We ran r²SCAN+rVV10 on the (10-1) surface plane of GdSb₈B₇F₆₄ (space group Pm) (remark: perhaps lowered by a distortion) and found that its specific surface energy is 0.15 J m-2. When the (001) surface plane of InPt₂Rb₂ (space group Immm) is calculated with r²SCAN+rVV10, the specific surface energy is 0.31 J m-2.